Simulation summary

[r2SCAN meta-GGA] extra O atom at an interstitial site near the amorphous Al2O3/amorphous InGaZn4O7 interface, depth of 0.1 Å in amorphous Al2O3 from interface 1, 2 O neighbor(s) in charge state +2, 2 Al and 3 Zn neighbor(s) in charge state -2 (remark: one site in one model; shallow levels aren't counted; includes a wider rearrangement of the stack; the defect moves or rebonds away from this site): preferred charge state for a Fermi level at the valence band top of amorphous InGaZn4O7 = 0.00 e, q(E_F = E_CBM), a-InGaZn4O7 = -2 e